Calculated properties

According to r2SCAN, the (001) surface of Te [Pm-3m] (9.5 Å film) has a density of states N(E) averaged over approximately E_F ± 0.2 eV of 0.620 states/eV per atom.